Computed values

Crystal; System; Method; Remark; Result
c-indium oxide; complex formed by an Al substitutional on In and a Mo substitutional on In, charge +3, on the In site with 6 O at 2.18 Å and the In site with 6 O at 2.13 to 2.23 Å, atom: O with 1 Mo at 1.82 Å and 2 In at 2.36 to 2.39 Å, 1.8 Å from the defect; r2SCAN ΔSCF; such values missed their lab check; "ΔE_B(O 1s) relative to the perfect crystal 1.82 eV; initial-state O 1s binding-energy shift with respect to the pristine crystal 2.17 eV; final-state term of the O 1s CLS (referenced to the defect-free bulk) -0.35 eV"
monoclinic HfO2(001) film on an amorphous SiO2 substrate; "O atom (bonded to 1 Si at 1.60 Å and 1 Hf at 1.97 Å with an angle of 136°; 2.5 Å from the defect's centre; 0.8 Å into the amorphous SiO2 from the interface) at interstitial H (charge -1; 1.5 Å into the amorphous SiO2 from the interface) in a stack"; PBEsol ΔSCF on HSE06 geometries; "atoms' shifts narrowly missed their lab check; one small model of the interface; atoms move off their sites"; "O 1s chemical shift relative to the same atom in the absence of the defect -0.39 eV; ΔE_B^initial(O 1s) vs. the same atom without the defect -0.38 eV; contribution of final-state screening to the oxygen 1s XPS shift compared with the same atom without the defect -0.01 eV"